Relaxed structures from a DFT study of these cases, among others:
- the reaction HF(g) → HF(surface, split or whole) on a rearranged form of fluorinated monoclinic HfO2(-111), with F, after adsorbing 0.8 HF per nm²
- the removal of one surface atom as HfF4(g) on a rearranged form of fluorinated monoclinic HfO2(-111), with F, after adsorbing 0.8 HF per nm²
- the reaction HF(g) → HF(surface, split or whole) on a rearranged form of fluorinated monoclinic HfO2(-111), with F, after adsorbing 1.5 HF per nm²
- the removal of one surface atom as HfF4(g) on a rearranged form of fluorinated monoclinic HfO2(-111), with F, after adsorbing 1.5 HF per nm²
- the removal of one surface atom as H2O(g) on a rearranged form of fluorinated monoclinic HfO2(-111), with F, after adsorbing 1.5 HF per nm²
- the reaction HF(g) → HF(surface, split or whole) on a rearranged form of fluorinated monoclinic HfO2(-111), with F, after adsorbing 3.1 HF per nm²
- the removal of one surface atom as HfF4(g) on a rearranged form of fluorinated monoclinic HfO2(-111), with F, after adsorbing 3.1 HF per nm²
- the removal of one surface atom as H2O(g) on a rearranged form of fluorinated monoclinic HfO2(-111), with F, after adsorbing 3.1 HF per nm²

They can include metastable forms and reference structures, such as a clean host or a free molecule. Learned potentials proposed many of the starting structures, and made any amorphous part.

The starting surface (F48Hf36O48), relaxed in r2SCAN+rVV10 with the first 48 atoms held:
132
Lattice="11.8704 0 0 -4.9449 11.0328 0 0 0 30" pbc="T T F"
F 9.338 1.95 2.002
F 3.736 5.632 2
F -1.868 9.308 2
F 6.496 1.331 2.55
F 0.893 5.012 2.549
F 7.156 8.689 2.55
F 2.478 2.904 2.79
F 8.741 6.584 2.793
F 3.136 10.257 2.793
F -0.059 2.375 2.91
F 6.208 6.051 2.912
F 0.603 9.726 2.913
F 7.902 3.656 3.112
F 2.297 7.333 3.113
F -3.308 11.009 3.113
F 10.588 0.273 3.436
F 4.982 3.952 3.436
F -0.624 7.63 3.437
O 4.238 0.622 3.831
Hf 9.644 2.478 3.787
O -1.368 4.301 3.831
Hf 4.039 6.155 3.787
O 4.898 7.978 3.832
Hf -1.566 9.832 3.786
Hf 6.326 0.195 4.047
Hf 0.721 3.875 4.045
Hf 6.986 7.552 4.046
Hf 3.796 2.488 4.232
Hf -1.809 6.166 4.234
Hf 4.457 9.844 4.234
F 8.348 0.873 4.5
F 2.743 4.551 4.499
F -2.862 8.229 4.502
Hf 0.484 0.349 4.714
Hf 6.749 4.027 4.713
Hf 1.143 7.705 4.713
F 1.806 2.053 4.871
O 5.873 2.157 4.941
F 8.072 5.729 4.873
O 0.267 5.835 4.941
F 2.467 9.407 4.875
O 6.533 9.512 4.942
O -0.677 2.062 5.205
O 5.588 5.74 5.205
O -0.017 9.419 5.206
O 8.494 3.226 5.455
O 2.889 6.904 5.455
O -2.716 10.583 5.455
O 3.811 2.872 6.209
O -1.795 6.589 6.164
O 4.472 10.282 6.172
O 6.618 0.203 6.497
O 0.992 3.848 6.467
O 7.255 7.547 6.491
O 0.215 0.282 6.789
O 6.468 3.92 6.819
O 0.862 7.606 6.815
Hf 5.542 1.933 7.041
Hf -0.101 5.636 7.047
Hf 6.134 9.328 7.096
Hf -0.311 2.28 7.234
O 4.851 7.76 7.228
O 4.219 0.438 7.298
O -1.391 4.087 7.271
Hf 5.96 5.985 7.315
Hf 0.388 9.654 7.375
Hf 8.529 3.513 7.527
Hf 2.911 7.148 7.506
Hf -2.667 10.847 7.504
O 9.632 1.703 7.583
O 4.019 5.311 7.554
O -1.557 9.037 7.581
Hf -2.884 7.5 7.717
Hf 8.38 0.082 7.779
Hf 2.697 3.803 7.759
O 8.029 5.538 7.992
O 2.463 9.175 8.024
O 1.735 1.841 8.073
O -3.961 9.322 8.226
O 7.223 1.947 8.336
O 1.587 5.555 8.264
F -1.204 6.45 8.56
O 5.156 10.219 8.647
F 4.501 2.813 8.697
F -0.282 2.658 9.29
O 5.986 6.348 9.332
O 0.506 10.1 9.343
O 8.756 3.712 9.649
O 3.266 7.233 9.551
O -2.299 10.953 9.662
O 2.418 3.686 9.837
O -3.288 7.388 9.753
O 8.022 0.011 9.861
F 0.78 7.445 9.903
Hf 7.797 5.576 10.131
Hf 1.517 1.693 10.203
Hf 2.146 9.01 10.191
F 6.316 3.902 10.279
O 0.266 0.078 10.389
Hf 7.64 1.98 10.472
F -0.147 4.88 10.464
F 6.341 8.671 10.53
Hf -3.469 9.325 10.474
Hf 1.872 5.668 10.579
Hf 5.175 10.724 10.666
O 5.716 1.553 10.906
O 9.718 1.639 10.874
Hf 4.847 7.089 10.932
F -1.478 9.027 10.912
Hf -0.548 10.962 11.027
Hf 4.391 3.291 11.078
O 3.947 5.31 11.073
O 3.983 9.061 11.185
O 3.183 1.702 11.301
Hf -1.524 3.538 11.339
F 9.362 5.407 11.453
F 0.328 2.527 11.64
F 6.652 6.194 11.714
F 1.151 9.843 11.734
F 2.273 7.346 11.768
F 8.136 3.183 12.021
F 1.604 4.839 12.269
F -3.679 9.207 12.338
F 8.304 0.11 12.621
F 5.752 10.319 12.572
F -0.983 10.733 12.846
F 4.863 3.443 12.876
F 4.839 7.593 12.987
F -1.396 3.667 13.19
Hf 3.984 9.439 13.473
F 2.319 8.835 14.093
F 4.812 9.843 15.103

The surface at one coverage (F49HHf36O48), relaxed in r2SCAN+rVV10 with the first 48 atoms held:
134
Lattice="11.8704 0 0 -4.9449 11.0328 0 0 0 30" pbc="T T F"
F 9.338 1.95 2.002
F 3.736 5.632 2
F -1.868 9.308 2
F 6.496 1.331 2.55
F 0.893 5.012 2.549
F 7.156 8.689 2.55
F 2.478 2.904 2.79
F 8.741 6.584 2.793
F 3.136 10.257 2.793
F -0.059 2.375 2.91
F 6.208 6.051 2.912
F 0.603 9.726 2.913
F 7.902 3.656 3.112
F 2.297 7.333 3.113
F -3.308 11.009 3.113
F 10.588 0.273 3.436
F 4.982 3.952 3.436
F -0.624 7.63 3.437
O 4.238 0.622 3.831
Hf 9.644 2.478 3.787
O -1.368 4.301 3.831
Hf 4.039 6.155 3.787
O 4.898 7.978 3.832
Hf -1.566 9.832 3.786
Hf 6.326 0.195 4.047
Hf 0.721 3.875 4.045
Hf 6.986 7.552 4.046
Hf 3.796 2.488 4.232
Hf -1.809 6.166 4.234
Hf 4.457 9.844 4.234
F 8.348 0.873 4.5
F 2.743 4.551 4.499
F -2.862 8.229 4.502
Hf 0.484 0.349 4.714
Hf 6.749 4.027 4.713
Hf 1.143 7.705 4.713
F 1.806 2.053 4.871
O 5.873 2.157 4.941
F 8.072 5.729 4.873
O 0.267 5.835 4.941
F 2.467 9.407 4.875
O 6.533 9.512 4.942
O -0.677 2.062 5.205
O 5.588 5.74 5.205
O -0.017 9.419 5.206
O 8.494 3.226 5.455
O 2.889 6.904 5.455
O -2.716 10.583 5.455
O 3.807 2.881 6.212
O -1.788 6.583 6.162
O 4.466 10.287 6.161
O 6.614 0.194 6.489
O 0.998 3.841 6.482
O 7.251 7.55 6.491
O 0.213 0.282 6.786
O 6.468 3.928 6.814
O 0.865 7.607 6.819
Hf 5.536 1.938 7.026
Hf -0.091 5.628 7.046
Hf 6.131 9.325 7.084
O 4.84 7.759 7.216
O 4.224 0.437 7.255
Hf -0.307 2.269 7.268
O -1.385 4.08 7.258
Hf 5.954 5.988 7.321
Hf 0.378 9.654 7.378
Hf 8.538 3.522 7.51
Hf 2.906 7.15 7.527
Hf -2.67 10.878 7.489
O 9.633 1.699 7.614
O 4.02 5.31 7.582
O -1.548 9.039 7.571
Hf -2.872 7.504 7.701
Hf 8.36 0.075 7.763
Hf 2.688 3.796 7.788
O 8.032 5.542 7.984
O 1.73 1.854 8.104
O 2.426 9.18 8.075
O -3.939 9.322 8.213
O 7.225 1.955 8.305
O 1.582 5.551 8.284
F -1.191 6.439 8.559
O 5.08 10.181 8.59
F 4.501 2.792 8.695
F -0.29 2.694 9.335
O 6.011 6.405 9.334
O 0.468 10.15 9.383
O 8.807 3.721 9.632
O 3.246 7.212 9.573
O -2.207 10.946 9.557
O -3.24 7.422 9.73
O 8.009 0.037 9.877
O 2.445 3.688 9.883
O 0.172 0.114 9.98
F 0.778 7.468 9.967
Hf 7.851 5.613 10.116
F 6.325 3.905 10.155
Hf 1.528 1.623 10.284
Hf 2.175 9.015 10.261
Hf 7.641 2.026 10.41
F 6.362 8.731 10.383
Hf -3.503 9.425 10.393
F -0.107 4.876 10.516
Hf 1.903 5.685 10.611
Hf 5.176 10.697 10.582
O 5.762 1.537 10.916
Hf 4.895 7.138 10.948
O 9.648 1.595 10.996
Hf 4.443 3.341 11.034
Hf -0.557 10.969 10.977
O 3.98 5.354 11.115
F -1.536 9.104 11.072
O 4.034 9.076 11.066
O 3.307 1.71 11.251
Hf -1.515 3.52 11.316
F 9.409 5.412 11.434
F 0.317 2.465 11.68
F 6.668 6.066 11.686
F 2.304 7.395 11.812
F 1.093 9.901 11.8
F -3.232 10.977 11.792
F 8.077 3.242 11.973
F 8.033 8.464 12.167
F 1.643 4.875 12.316
F 6.064 10.381 12.425
F 4.909 3.433 12.844
F 5.455 7.846 12.856
F -1.088 10.679 13.133
F -1.419 3.665 13.169
H -1.976 10.429 13.516
Hf 6.924 9.009 13.901
F -3.233 9.994 14.173
F 7.36 7.453 14.855
F 5.822 9.913 15.132

The starting surface (F48Hf36O48), relaxed in r2SCAN+rVV10 with the first 48 atoms held:
132
Lattice="11.8704 0 0 -4.9449 11.0328 0 0 0 30" pbc="T T F"
F 9.338 1.95 2.002
F 3.736 5.632 2
F -1.868 9.308 2
F 6.496 1.331 2.55
F 0.893 5.012 2.549
F 7.156 8.689 2.55
F 2.478 2.904 2.79
F 8.741 6.584 2.793
F 3.136 10.257 2.793
F -0.059 2.375 2.91
F 6.208 6.051 2.912
F 0.603 9.726 2.913
F 7.902 3.656 3.112
F 2.297 7.333 3.113
F -3.308 11.009 3.113
F 10.588 0.273 3.436
F 4.982 3.952 3.436
F -0.624 7.63 3.437
O 4.238 0.622 3.831
Hf 9.644 2.478 3.787
O -1.368 4.301 3.831
Hf 4.039 6.155 3.787
O 4.898 7.978 3.832
Hf -1.566 9.832 3.786
Hf 6.326 0.195 4.047
Hf 0.721 3.875 4.045
Hf 6.986 7.552 4.046
Hf 3.796 2.488 4.232
Hf -1.809 6.166 4.234
Hf 4.457 9.844 4.234
F 8.348 0.873 4.5
F 2.743 4.551 4.499
F -2.862 8.229 4.502
Hf 0.484 0.349 4.714
Hf 6.749 4.027 4.713
Hf 1.143 7.705 4.713
F 1.806 2.053 4.871
O 5.873 2.157 4.941
F 8.072 5.729 4.873
O 0.267 5.835 4.941
F 2.467 9.407 4.875
O 6.533 9.512 4.942
O -0.677 2.062 5.205
O 5.588 5.74 5.205
O -0.017 9.419 5.206
O 8.494 3.226 5.455
O 2.889 6.904 5.455
O -2.716 10.583 5.455
O 3.811 2.915 6.17
O -1.793 6.593 6.171
O 4.472 10.271 6.171
O 6.602 0.201 6.479
O 0.996 3.879 6.479
O 7.262 7.556 6.48
O 0.211 0.251 6.817
O 6.477 3.929 6.816
O 0.872 7.606 6.816
Hf 5.503 1.972 7.088
Hf -0.102 5.65 7.089
Hf 6.163 9.327 7.089
O 4.212 0.419 7.267
Hf -0.292 2.311 7.297
O -1.394 4.097 7.267
Hf 5.973 5.988 7.297
O 4.871 7.774 7.267
Hf 0.368 9.666 7.298
O 9.632 1.685 7.538
Hf 8.53 3.47 7.513
O 4.026 5.362 7.538
Hf 2.925 7.148 7.513
O -1.579 9.04 7.537
Hf -2.68 10.826 7.514
Hf 8.342 0.131 7.717
Hf 2.738 3.808 7.716
Hf -2.868 7.486 7.717
O 1.761 1.852 7.988
O 8.026 5.529 7.988
O 2.421 9.207 7.988
O 7.243 1.903 8.33
O 1.639 5.581 8.331
O -3.967 9.258 8.331
O 4.431 2.863 8.639
O -1.174 6.54 8.639
O 5.091 10.217 8.639
O -0.262 2.551 9.353
O 6.003 6.229 9.353
O 0.398 9.906 9.354
O 2.652 0.049 9.605
O 8.917 3.726 9.606
O 3.312 7.403 9.605
F 0.171 0.05 9.941
O 2.367 3.621 9.859
F 6.437 3.727 9.94
O -3.238 7.298 9.859
F 0.832 7.405 9.941
O 3.027 10.976 9.86
Hf 1.491 1.757 10.087
Hf 7.756 5.434 10.087
Hf 2.152 9.111 10.088
F 5.497 1.216 10.316
F -0.108 4.894 10.315
F 6.157 8.57 10.314
Hf 4.445 3.284 10.575
Hf -1.161 6.963 10.575
Hf 5.105 10.64 10.575
Hf 7.519 1.899 10.768
Hf 1.914 5.576 10.765
Hf -3.692 9.254 10.767
O 9.609 1.476 10.971
Hf -1.41 3.3 11.036
O 4.003 5.153 10.969
Hf 4.855 6.977 11.035
O -1.602 8.831 10.97
Hf -0.75 10.655 11.035
F 3.252 1.827 11.377
F -2.353 5.505 11.377
F 3.913 9.183 11.378
F 0.338 2.125 11.692
F 6.605 5.802 11.692
F 1 9.479 11.693
F 8.314 3.39 11.908
F 2.708 7.068 11.905
F -2.898 10.746 11.906
F 5.774 2.865 12.014
F 0.168 6.543 12.014
F 6.434 10.217 12.013
F 7.357 0.756 12.26
F 1.752 4.433 12.259
F 8.017 8.108 12.258
F 4.509 0.146 12.819
F -1.096 3.828 12.819
F 5.168 7.502 12.819

The surface at one coverage (F50H2Hf36O48), relaxed in r2SCAN+rVV10 with the first 48 atoms held:
136
Lattice="11.8704 0 0 -4.9449 11.0328 0 0 0 30" pbc="T T F"
F 9.338 1.95 2.002
F 3.736 5.632 2
F -1.868 9.308 2
F 6.496 1.331 2.55
F 0.893 5.012 2.549
F 7.156 8.689 2.55
F 2.478 2.904 2.79
F 8.741 6.584 2.793
F 3.136 10.257 2.793
F -0.059 2.375 2.91
F 6.208 6.051 2.912
F 0.603 9.726 2.913
F 7.902 3.656 3.112
F 2.297 7.333 3.113
F -3.308 11.009 3.113
F 10.588 0.273 3.436
F 4.982 3.952 3.436
F -0.624 7.63 3.437
O 4.238 0.622 3.831
Hf 9.644 2.478 3.787
O -1.368 4.301 3.831
Hf 4.039 6.155 3.787
O 4.898 7.978 3.832
Hf -1.566 9.832 3.786
Hf 6.326 0.195 4.047
Hf 0.721 3.875 4.045
Hf 6.986 7.552 4.046
Hf 3.796 2.488 4.232
Hf -1.809 6.166 4.234
Hf 4.457 9.844 4.234
F 8.348 0.873 4.5
F 2.743 4.551 4.499
F -2.862 8.229 4.502
Hf 0.484 0.349 4.714
Hf 6.749 4.027 4.713
Hf 1.143 7.705 4.713
F 1.806 2.053 4.871
O 5.873 2.157 4.941
F 8.072 5.729 4.873
O 0.267 5.835 4.941
F 2.467 9.407 4.875
O 6.533 9.512 4.942
O -0.677 2.062 5.205
O 5.588 5.74 5.205
O -0.017 9.419 5.206
O 8.494 3.226 5.455
O 2.889 6.904 5.455
O -2.716 10.583 5.455
O 3.799 2.879 6.188
O -1.808 6.575 6.172
O 4.471 10.27 6.167
O 6.62 0.191 6.501
O 0.986 3.839 6.489
O 7.262 7.535 6.516
O 0.206 0.275 6.79
O 6.482 3.933 6.809
O 0.86 7.619 6.799
Hf 5.506 1.945 7.03
Hf -0.103 5.64 7.041
Hf 6.156 9.316 7.09
O 4.215 0.42 7.236
O 4.856 7.759 7.244
Hf -0.295 2.274 7.253
O -1.383 4.079 7.297
Hf 5.954 5.973 7.328
Hf 0.37 9.655 7.361
Hf 8.54 3.519 7.515
Hf 2.912 7.152 7.498
Hf -2.68 10.846 7.509
O 9.629 1.699 7.6
O 4.021 5.325 7.56
O -1.554 9.021 7.576
Hf 8.372 0.07 7.744
Hf 2.702 3.802 7.798
Hf -2.888 7.509 7.769
O 8.027 5.525 8.043
O 1.725 1.822 8.097
O 2.436 9.166 8.061
O 1.605 5.604 8.223
O 7.22 1.958 8.313
O -3.966 9.319 8.259
F 4.481 2.814 8.605
F -1.209 6.46 8.559
O 5.137 10.193 8.618
F -0.315 2.596 9.348
O 5.977 6.344 9.364
O 0.481 10.168 9.373
O 3.296 7.198 9.597
O -2.211 10.929 9.552
O 8.88 3.718 9.7
O 8.052 0.011 9.833
O 2.196 3.721 9.784
O -3.284 7.42 9.817
F 0.785 7.477 9.792
Hf 7.8 5.572 10.162
Hf 2.124 9.013 10.212
O 0.241 0.104 10.32
Hf 1.673 1.688 10.259
F 6.508 3.834 10.3
F -0.182 4.972 10.337
Hf 7.645 2.002 10.383
Hf 1.84 5.66 10.546
F 6.28 8.736 10.526
Hf -3.477 9.41 10.588
Hf 5.185 10.749 10.593
H 4.132 2.654 10.756
Hf 4.878 7.132 10.923
O 9.632 1.649 10.961
O 3.594 1.886 10.98
Hf -0.568 10.947 10.996
F -1.48 9.073 11.135
O 6.04 1.192 11.213
Hf -1.382 3.521 11.185
O 3.865 5.396 11.315
O 3.939 9.125 11.257
F 9.294 5.261 11.556
F 0.432 2.53 11.654
F 6.625 6.199 11.739
F 2.151 7.418 11.737
F 2.262 0.122 11.839
F 0.999 9.668 11.766
H 4.019 4.804 12.068
F 1.388 4.96 12.258
F -3.894 8.84 12.345
F 7.685 2.711 12.404
F 5.493 10.543 12.621
F 10.316 3.466 13.046
F 4.827 7.585 13.001
F 7.815 0.094 13.134
F 4.634 0.313 13.119
F 5.107 3.182 13.223
Hf 6.181 1.605 13.312
Hf 3.922 9.373 13.517
F 2.329 8.656 14.21
F 4.865 9.63 15.11
F 6.544 1.456 15.16

The surface at one coverage (F50H2Hf36O48), relaxed in r2SCAN+rVV10 with the first 48 atoms held:
136
Lattice="11.8704 0 0 -4.9449 11.0328 0 0 0 30" pbc="T T F"
F 9.338 1.95 2.002
F 3.736 5.632 2
F -1.868 9.308 2
F 6.496 1.331 2.55
F 0.893 5.012 2.549
F 7.156 8.689 2.55
F 2.478 2.904 2.79
F 8.741 6.584 2.793
F 3.136 10.257 2.793
F -0.059 2.375 2.91
F 6.208 6.051 2.912
F 0.603 9.726 2.913
F 7.902 3.656 3.112
F 2.297 7.333 3.113
F -3.308 11.009 3.113
F 10.588 0.273 3.436
F 4.982 3.952 3.436
F -0.624 7.63 3.437
O 4.238 0.622 3.831
Hf 9.644 2.478 3.787
O -1.368 4.301 3.831
Hf 4.039 6.155 3.787
O 4.898 7.978 3.832
Hf -1.566 9.832 3.786
Hf 6.326 0.195 4.047
Hf 0.721 3.875 4.045
Hf 6.986 7.552 4.046
Hf 3.796 2.488 4.232
Hf -1.809 6.166 4.234
Hf 4.457 9.844 4.234
F 8.348 0.873 4.5
F 2.743 4.551 4.499
F -2.862 8.229 4.502
Hf 0.484 0.349 4.714
Hf 6.749 4.027 4.713
Hf 1.143 7.705 4.713
F 1.806 2.053 4.871
O 5.873 2.157 4.941
F 8.072 5.729 4.873
O 0.267 5.835 4.941
F 2.467 9.407 4.875
O 6.533 9.512 4.942
O -0.677 2.062 5.205
O 5.588 5.74 5.205
O -0.017 9.419 5.206
O 8.494 3.226 5.455
O 2.889 6.904 5.455
O -2.716 10.583 5.455
O 3.803 2.871 6.191
O -1.794 6.59 6.167
O 4.459 10.268 6.177
O 6.607 0.182 6.52
O 1.011 3.846 6.481
O 7.252 7.556 6.519
O 0.22 0.277 6.782
O 6.472 3.929 6.813
O 0.868 7.61 6.813
Hf -0.095 5.629 7.039
Hf 5.534 1.945 7.051
Hf 6.12 9.34 7.104
Hf -0.307 2.285 7.225
O -1.377 4.083 7.237
O 4.216 0.419 7.289
Hf 5.963 5.975 7.341
O 4.847 7.77 7.269
Hf 0.384 9.648 7.382
Hf 8.535 3.508 7.514
Hf 2.913 7.154 7.504
Hf -2.661 10.842 7.481
O 9.646 1.7 7.552
O 4.019 5.322 7.554
O -1.568 9.027 7.58
Hf -2.891 7.488 7.734
Hf 8.37 0.104 7.799
Hf 2.735 3.786 7.798
O 8.044 5.535 8.011
O 1.725 1.82 8.08
O 2.449 9.177 8.083
O 7.263 1.942 8.298
O 1.593 5.555 8.266
O -3.968 9.343 8.265
F 4.443 2.776 8.604
F -1.218 6.415 8.563
O 5.166 10.285 8.643
F -0.318 2.628 9.318
O 6.013 6.365 9.347
O 0.409 10.07 9.388
O 8.941 3.684 9.595
O 3.224 7.132 9.577
O -2.305 10.919 9.665
O -3.274 7.431 9.782
F 0.751 7.465 9.774
O 7.997 0.06 9.897
O 2.33 3.697 9.865
F 6.518 3.866 9.945
Hf 1.516 1.686 10.179
Hf 7.846 5.498 10.153
Hf 2.13 8.986 10.229
F 5.685 1.413 10.43
F 6.31 8.718 10.421
Hf -3.557 9.342 10.444
O 0.242 0.073 10.461
Hf 7.638 2.109 10.492
F -0.063 4.918 10.498
Hf 1.88 5.712 10.481
Hf 5.089 10.693 10.672
Hf 4.891 7.078 10.929
O 9.63 1.646 11.017
O 3.978 9.009 11.021
Hf -0.573 10.979 10.998
Hf -1.478 3.561 11.275
O 3.87 5.4 11.305
F -2.322 5.516 11.301
O 3.112 1.678 11.389
F -1.725 9.348 11.497
F 0.341 2.515 11.645
F 6.707 6.102 11.7
F 1.046 9.777 11.745
F 2.023 7.346 11.764
F 8.18 3.582 11.87
F 5.491 3.309 12.248
Hf 3.593 3.533 12.159
F 1.747 4.628 12.247
F 7.81 8.945 12.35
O 7.325 1.194 12.491
F 5.597 10.416 12.629
F 4.839 0.534 12.826
H 6.409 0.947 12.786
F 5.28 7.729 12.841
F -1.414 3.713 13.141
H 7.729 1.704 13.206
F 3.354 3.41 14.007
Hf 6.441 9.055 14.094
F -4.292 10.476 14.623
F 7.33 7.546 14.805
F 4.959 9.306 15.236

The surface at one coverage (F52H4Hf36O48), relaxed in r2SCAN+rVV10 with the first 48 atoms held:
140
Lattice="11.8704 0 0 -4.9449 11.0328 0 0 0 30" pbc="T T F"
F 9.338 1.95 2.002
F 3.736 5.632 2
F -1.868 9.308 2
F 6.496 1.331 2.55
F 0.893 5.012 2.549
F 7.156 8.689 2.55
F 2.478 2.904 2.79
F 8.741 6.584 2.793
F 3.136 10.257 2.793
F -0.059 2.375 2.91
F 6.208 6.051 2.912
F 0.603 9.726 2.913
F 7.902 3.656 3.112
F 2.297 7.333 3.113
F -3.308 11.009 3.113
F 10.588 0.273 3.436
F 4.982 3.952 3.436
F -0.624 7.63 3.437
O 4.238 0.622 3.831
Hf 9.644 2.478 3.787
O -1.368 4.301 3.831
Hf 4.039 6.155 3.787
O 4.898 7.978 3.832
Hf -1.566 9.832 3.786
Hf 6.326 0.195 4.047
Hf 0.721 3.875 4.045
Hf 6.986 7.552 4.046
Hf 3.796 2.488 4.232
Hf -1.809 6.166 4.234
Hf 4.457 9.844 4.234
F 8.348 0.873 4.5
F 2.743 4.551 4.499
F -2.862 8.229 4.502
Hf 0.484 0.349 4.714
Hf 6.749 4.027 4.713
Hf 1.143 7.705 4.713
F 1.806 2.053 4.871
O 5.873 2.157 4.941
F 8.072 5.729 4.873
O 0.267 5.835 4.941
F 2.467 9.407 4.875
O 6.533 9.512 4.942
O -0.677 2.062 5.205
O 5.588 5.74 5.205
O -0.017 9.419 5.206
O 8.494 3.226 5.455
O 2.889 6.904 5.455
O -2.716 10.583 5.455
O 3.801 2.86 6.188
O -1.796 6.58 6.17
O 4.458 10.275 6.176
O 6.615 0.189 6.528
O 1.001 3.842 6.488
O 7.257 7.548 6.516
O 0.207 0.269 6.779
O 6.478 3.93 6.817
O 0.866 7.62 6.803
Hf -0.098 5.628 7.038
Hf 5.528 1.952 7.06
Hf 6.127 9.333 7.094
Hf -0.303 2.273 7.248
O 4.854 7.762 7.246
O 4.222 0.418 7.294
O -1.377 4.077 7.262
Hf 5.952 5.973 7.336
Hf 0.387 9.645 7.374
Hf 8.539 3.503 7.522
Hf 2.912 7.17 7.495
Hf -2.667 10.848 7.476
O 9.645 1.689 7.581
O 4.013 5.331 7.556
O -1.559 9.022 7.577
Hf -2.885 7.492 7.736
Hf 8.363 0.093 7.8
Hf 2.719 3.788 7.791
O 8.037 5.532 8.03
O 1.718 1.798 8.078
O 2.45 9.183 8.086
O 1.605 5.603 8.238
O -3.96 9.33 8.249
O 7.258 1.957 8.332
F 4.456 2.818 8.596
F -1.209 6.417 8.57
O 5.118 10.202 8.64
F -0.328 2.641 9.341
O 5.994 6.339 9.358
O 0.447 10.053 9.388
O 8.895 3.697 9.631
O 3.252 7.193 9.573
O -2.264 10.908 9.612
O 2.13 3.693 9.753
O -3.279 7.456 9.78
F 0.789 7.478 9.787
O 8.032 0.032 9.925
O 0.2 0.094 10.172
Hf 1.543 1.705 10.208
Hf 7.827 5.541 10.151
F 6.51 3.864 10.283
Hf 2.176 8.995 10.261
Hf 1.892 5.669 10.441
Hf -3.521 9.399 10.422
F 5.766 1.346 10.458
Hf 7.681 2.095 10.521
F 6.349 8.728 10.531
F -0.077 4.95 10.583
Hf 5.143 10.688 10.641
F 3.449 1.829 10.913
Hf 4.862 7.079 10.935
Hf -0.579 10.938 10.924
O 9.667 1.626 11.015
O 3.82 5.345 11.143
O 4.04 9.015 11.169
Hf -1.474 3.566 11.305
F -2.37 5.507 11.341
F -1.595 9.18 11.288
F 0.379 2.516 11.663
F 6.745 6.296 11.712
F 2.074 7.364 11.755
F 1.076 9.853 11.765
F 1.913 0.24 11.984
F 8.318 3.478 11.998
F 1.753 4.847 12.393
F -3.93 8.968 12.406
O 7.177 1.368 12.568
F 5.994 10.681 12.566
F 4.627 0.616 12.789
H 6.276 1.044 12.798
F 4.628 6.744 12.984
H 7.434 2.019 13.235
F -1.264 3.769 13.161
F 5.392 3.882 13.208
Hf 3.718 4.813 13.154
H 3.64 2.014 13.398
O 3.046 2.779 13.54
H 2.165 2.44 13.813
Hf -4.133 10.54 13.809
F 0.874 1.395 14.221
F -2.411 10.092 14.45
F 3.195 5.451 14.851
F 6.67 9.791 15.164
